formula	theory	Pb-C distance to the leaving ligand in the reactant [Å]	total Wiberg-Mayer bond order to the leaving ligand	relaxed force constant of the bond that breaks [N/m]	Bader charge on the leaving ligand in the reactant [e]	electronic dissociation energy to unrelaxed fragments [kJ/mol]
gas-phase reaction PbEt2 → PbEt + Et	PBE0-D3(BJ)	2.288	0.91	150	-0.38	234
gas-phase reaction PbMe4 → PbMe3 + Me	PBE0-D3(BJ)	2.225	0.87	183	-0.30	280